Task: estimate the r²SCAN result for the cubic nickel monoaluminide (2 1 1) surface (space group Pm-3m) (Ni site 2.30 Å under the highest surface atom, optimized 1×1 slab, 16.3 Å thick, cut between layers with spacing d = 1.17 Å, Ni + Al termination at both top and bottom).
Answer: z − z_bulk (z along the outward surface normal) -0.01 angstrom, in-plane displacement from the bulk position 0.06 angstrom, Bader charge -1.67 e and shortest nickel-aluminum distance 2.435 angstrom